compound	symmetry	case	functional	remark	[E(slab + n H) − E(slab) − (n/2) E(H₂)]/n without ZPE [eV]
Cu	Fm-3m, no. 225	self-supporting film (orientation (100), thickness 1.07 nm), 6 atomic planes, ordered array of 7.8 H adatoms per nm² on the upper surface	PBEsol on rescaled r²SCAN geometries	not checked against measurements	-0.32
Al	Fm-3m, no. 225	self-supporting film (orientation (111), thickness 1.15 nm), 5 atomic planes, ordered array of 7.3 H adatoms per nm² on the upper surface	RPBE on rescaled r²SCAN geometries	not checked against measurements	0.36
Ir	Fm-3m, no. 225	self-supporting film (orientation (111), thickness 1.78 nm), 8 atomic planes, ordered array of 7.8 H adatoms per nm² on the upper surface	RPBE on rescaled r²SCAN geometries	not checked against measurements	-0.35
Ru	P6₃/mmc, no. 194	self-supporting film (orientation (10-10), thickness 0.7 nm), ordered hydrogen adlayer of 8.7 atoms per nm² on top of a slab of 6 atomic layers, each face cut at a plane of ruthenium 0.78 Å above the next plane	RPBE on rescaled r²SCAN geometries	not checked against measurements	-0.48